tetragonal Ag2CdGeTe4 (I-4) by DFT-r2SCAN => ΔHf -0.22 eV per atom
hexagonal PdSbSr (P-6m2) by PET-OMAD-S (machine-learned potential) => ΔHf -0.90 eV per atom
WRh2Al (P4/mmm) by DFT-r2SCAN => ΔHf -0.64 eV per atom
cubic MoTaW2 (Fm-3m) by DFT (LDA) => ΔHf -0.09 eV per atom
MoB2 (Pmmn) by PET-OMAD-S (machine-learned potential) => ΔHf -0.38 eV per atom [lab value: MoB2 (phase not stated): formation enthalpy = -0.332 eV/atom (298 K)]
orthorhombic C4TiV3 (Pmm2) by DFT (LDA) => ΔHf 0.09 eV per atom
tetragonal Ga2NiV (P4/mmm) by DFT-PBEsol => ΔHf -0.32 eV per atom
monoclinic HfO6PtSr2 (C2/m) by WC (remark: doubtful: it includes the strain energy of another functional's geometry) => ΔHf -2.56 eV per atom
tetragonal GaIr2Zr (I4/mmm) by DFT-PBEsol => ΔHf -0.76 eV per atom
hexagonal HTeY (P63/mmc) by optPBE-vdW => ΔHf -1.17 eV per atom
BaAg2PtAu (I4mm) by DFT-PBEsol => ΔHf -0.31 eV per atom
orthorhombic CuSb2Sn (Cmmm) by DFT-HSE06 => ΔHf 0.14 eV per atom
tetragonal CuHfNi2 (I-4m2) by SevenNet-l3i5 (machine-learned potential) => ΔHf -0.40 eV per atom
tetragonal CaCsFH2 (P4/mmm) by DFT-PBEsol => ΔHf -1.45 eV per atom
TaNbMoRh (F-43m) by MACE-MPA-0 (machine-learned potential) => ΔHf -0.27 eV per atom
tetragonal InLiO4Zn2 (I-42m) by r2SCAN+D3(BJ) => ΔHf -1.76 eV per atom
cubic GaIrSrTi (F-43m) by MACE-MPA-0 (machine-learned potential) => ΔHf -0.08 eV per atom
Sc2O2IBr (C2/m) by r2SCAN+D3(BJ)-ATM => ΔHf -3.04 eV per atom
rhombohedral Ag3AuTe2 (R32) by DFT-PBEsol => ΔHf 0.07 eV per atom
tetragonal scheelite BiO4V (I41/a) by DFT-HSE06 => ΔHf -1.95 eV per atom
LiBaOH (P4/nmm) by SevenNet-l3i5 (machine-learned potential) => ΔHf -1.44 eV per atom
rhombohedral GaN2Ti (R3m) by r2SCAN+SOC (remark: doubtful: it includes the strain energy of another functional's geometry) => ΔHf -1.06 eV per atom
KLuIn2Br6 (R3) by PET-OMat-S (machine-learned potential) => ΔHf -1.52 eV per atom
orthorhombic Cu2HgPbSe2Te2 (Fmm2) by DFT-HSE06 (remark: doubtful: it includes the strain energy of another functional's geometry) => ΔHf -0.24 eV per atom
HfSi (Cmcm) by DFT (LDA) => ΔHf -0.90 eV per atom [lab value: HfSi (Pnma): formation enthalpy = -34 kcal/mol (298 K, listed as formation energy)]
hexagonal HfN2Sc (P63/mmc) by RPA@r2SCAN => ΔHf -1.90 eV per atom
CuTl3Sb2Te2 (P-4m2) by rev-vdW-DF2 => ΔHf 0.08 eV per atom
rhombohedral Al3Ga4Sb7 (R3m) by DFT-PBEsol => ΔHf -0.12 eV per atom
trigonal AsAu (P-3m1) by rMS-RPBEl => ΔHf -0.01 eV per atom
tetragonal AgPtTi (I4mm) by LAK (remark: doubtful: it includes the strain energy of another functional's geometry) => ΔHf -0.48 eV per atom
BeZnPb2As4 (I-42m) by r2SCAN+SOC (remark: doubtful: it includes the strain energy of another functional's geometry) => ΔHf -0.10 eV per atom
monoclinic AuKO2 (C2/m) by PBEsol+D3(BJ) => ΔHf -0.86 eV per atom